Computed values

At the transition-state theory on rev-vdW-DF2//r2SCAN+rVV10 (no better than guessing on published processes) level, the initial uptake of tetrakis(dimethylamido)hafnium after the inhibitor (dimethylamino)trimethylsilane (100 Pa; a full layer wherever it stays) on pristine Mo(110) compared to a-HfO₂ with a surface OH density of 6.7 per nm² (at 10 Pa precursor) (remark: this method missed its lab check on sticking probabilities; first steps on ideal surfaces, not a film's selectivity; one patch of a glass that a learned potential made; the limits are for a further step that takes 1 s or no time; this approach missed its lab check on selectivity; uptake on HfO2 is rough; uptake on Mo(110) may be too high) shows a lower bound on the uptake rate on Mo(110) relative to that on HfO₂ at 150 °C, as log10 of -8.9, a lower bound on the uptake rate on Mo(110) relative to that on HfO₂ at 250 °C, as log10 of -7.0, an upper limit of the log10 uptake-rate ratio Mo(110)/HfO₂ at 150 °C of 4.0 and an upper limit of the log10 uptake-rate ratio Mo(110)/HfO₂ at 250 °C of 3.3.